Calculated properties

With LDA, we obtain for C15 ZrMo2 (Fd-3m) a density of states within about 0.2 eV of the Fermi level of 0.543 states/eV per atom.

With GGA-PBEsol, we obtain for B1 lanthanum monosulphide (-1.6% biaxial strain in the (001) plane) a density of states within about 0.2 eV of the Fermi level of 0.537 states/eV per atom, a mean Fermi velocity of 7.243 10⁵ m/s, a Drude plasma energy (mean over directions) of 5.985 eV, a Drude plasma energy (in the basal plane) of 6.048 eV, a Drude plasma energy (along c) of 5.857 eV and a resistivity times mean free path, ρλ (mean over directions) of 10.85 10⁻¹⁶ Ω m².

With GGA-PBEsol, we obtain for GaAl2PN4 (I-42m) a density of states within about 0.2 eV of the Fermi level of 0.163 states/eV per atom.

With r²SCAN, we obtain for rock salt yttrium monosulphide (Fm-3m) a density of states within about 0.2 eV of the Fermi level of 0.437 states/eV per atom, a mean Fermi velocity of 9.140 10⁵ m/s, a Drude plasma energy (mean over directions) of 6.886 eV and a resistivity times mean free path, ρλ (mean over directions) of 9.954 10⁻¹⁶ Ω m².